r2SCAN+rVV10 predicts that Pb₃CuO₄ (Cmcm) has an absolute local spin moment on Cu including SOC of 0.51 μ_B.

r²SCAN predicts that Ca₃WO₆ (C2/m) has a band gap pressure coefficient of 20.4 meV/GPa, a calculated change in band gap per unit volumetric strain of -2.60 eV, a calculated logarithmic volume derivative of the minimum direct bandgap of -2.87 eV and a bulk modulus of 128 GPa.